Calculated properties

## Sc5ZrAu4 (space group P4/mmm), (110) face, 7.0 Å film
DFT-r2SCAN results
near-Fermi-level density of states (DOS, window half-width ≈ 0.2 eV): 0.988 states/eV per atom